Simulation summary

Formula & Case & Method & Remark & Net Mo growth per cycle (100 °C) [atoms/nm²] & Net Si growth per cycle (100 °C) [atoms/nm²] & Net Mo growth per cycle (400 °C) [atoms/nm²] & Net Si growth per cycle (400 °C) [atoms/nm²] \\
\hline
thermal ALD of MoSi2 on Si-terminated hexagonal MoSi2(10-11) from Mo(N(CH3)2)4, then SiH2I2 & doses: 10 Pa for 2 s then 100 Pa for 10 s, with 5 s purges & a mean-field microkinetic model on r2SCAN+rVV10//rev-vdW-DF2 (worse than guessing on published processes) & this model missed its lab check; growth from the precursor alone may be false; the model has no sink for the precursor's carbon, so any that stays limits growth; saturation is unsure, as dense layers rebuild the surface; unlimited, CVD-like growth from an endless supply of gas, off the film's composition, with solid MoC favoured & 7.2 & 0.00 & 120000 & 8.0 \\